DFT results

Ag4Au4Sn (space group I4/mmm) by r2SCAN -> shear elastic modulus 21.4 GPa, modulus of elasticity in tension 60.3 GPa, Poisson's ratio 0.41, volumetric mass density 13.7 g/cm³, hydrostatic bulk modulus 114 GPa, elastic anisotropy index Aᵁ 1.3
Y3Al4Ge2 (space group P-62m) by r2SCAN -> shear elastic modulus 49.7 GPa, modulus of elasticity in tension 124 GPa, Poisson's ratio 0.25, volumetric mass density 4.73 g/cm³, hydrostatic bulk modulus 83.8 GPa, elastic anisotropy index Aᵁ 0.31
Cu₂Au₅Al (space group Pbam) by r2SCAN -> shear elastic modulus 31.7 GPa, modulus of elasticity in tension 89.0 GPa, Poisson's ratio 0.40, volumetric mass density 15.1 g/cm³, hydrostatic bulk modulus 152 GPa, elastic anisotropy index Aᵁ 1.0
YScAgAu (space group P4mm) by r2SCAN -> shear elastic modulus 32.9 GPa, modulus of elasticity in tension 88.0 GPa, Poisson's ratio 0.34, volumetric mass density 8.48 g/cm³, hydrostatic bulk modulus 90.6 GPa, elastic anisotropy index Aᵁ 0.15
Sc2TeSe (space group P63/mmc) by r2SCAN -> shear elastic modulus 43.3 GPa, modulus of elasticity in tension 110 GPa, Poisson's ratio 0.27, volumetric mass density 5.45 g/cm³, hydrostatic bulk modulus 79.0 GPa, elastic anisotropy index Aᵁ 0.72
Sc₃Cu₂Zn (space group P4/mmm) by r2SCAN -> shear elastic modulus 45.9 GPa, modulus of elasticity in tension 118 GPa, Poisson's ratio 0.28, volumetric mass density 5.19 g/cm³, hydrostatic bulk modulus 90.9 GPa, elastic anisotropy index Aᵁ 0.60
Nb4SiC3 (space group P63/mmc) by r2SCAN -> shear elastic modulus 136 GPa, modulus of elasticity in tension 345 GPa, Poisson's ratio 0.27, volumetric mass density 7.19 g/cm³, hydrostatic bulk modulus 252 GPa, elastic anisotropy index Aᵁ 0.62
C₉H₁₄AgN₃O₅ (space group P1̄) by r2SCAN+rVV10 -> shear elastic modulus 6.0 GPa, modulus of elasticity in tension 16.2 GPa, Poisson's ratio 0.35, volumetric mass density 2.03 g/cm³, hydrostatic bulk modulus 16.3 GPa, elastic anisotropy index Aᵁ 3.0
NaGaGe (space group P6₃/mmc) by r2SCAN -> shear elastic modulus 25.3 GPa, modulus of elasticity in tension 61.7 GPa, Poisson's ratio 0.22, volumetric mass density 3.91 g/cm³, hydrostatic bulk modulus 27.8 GPa, elastic anisotropy index Aᵁ 4.7
YMg₈Ni₄ (space group I4/mmm) by r2SCAN -> shear elastic modulus 31.3 GPa, modulus of elasticity in tension 81.7 GPa, Poisson's ratio 0.31, volumetric mass density 3.81 g/cm³, hydrostatic bulk modulus 70.4 GPa, elastic anisotropy index Aᵁ 1.5
MnPdZn₂ (space group I4/mmm) by r2SCAN -> shear elastic modulus 52.0 GPa, modulus of elasticity in tension 137 GPa, Poisson's ratio 0.32, volumetric mass density 8.54 g/cm³, hydrostatic bulk modulus 125 GPa, elastic anisotropy index Aᵁ 1.7
Ti₆GaAs₂ (space group P6̄2m) by r2SCAN -> shear elastic modulus 77.4 GPa, modulus of elasticity in tension 196 GPa, Poisson's ratio 0.27, volumetric mass density 5.79 g/cm³, hydrostatic bulk modulus 139 GPa, elastic anisotropy index Aᵁ 0.15